Crystal, Case, Method, Remark, Result
beta-gallium oxide, "Ga-site Li, Ga site with 4 O ligands, mean bond length 1.84 Å, net spin moment 3 μB when the charge is +1 and 2 μB when it is 0, metastable geometry at charge 0", HSE06 + one-dimensional multiphonon theory, "the spin is unsure; the host also self-traps holes; such values missed their lab check badly, and real capture can be far faster", "direct multiphonon hole capture cross-section at room temperature, charge state 0 7.5e-16 cm²; direct multiphonon hole capture cross-section at 150 K, charge state 0 1.2e-15 cm²; direct multiphonon hole capture cross-section at 450 K, charge state 0 5.4e-16 cm²; hole capture coefficient C_p at room temperature by direct multiphonon capture, initial charge state 0 4.5e-09 cm³/s; E_a of the hole-capture cross-section σ_p(T) around 300 K (initial charge state q = 0) -0.02 eV"
an isolated pair of neutral V and Ir atoms, "lowest electronic state found, classical scattering by the repulsive part of the potential, by centre-of-mass energy", scalar-relativistic CCSD(T), not checked against measurements, σ_m at 100 eV 3.97 Å²; σ_m at 300 eV 2.64 Å²; σ_m at 1000 eV 1.54 Å²; σ_m at 3000 eV 0.838 Å²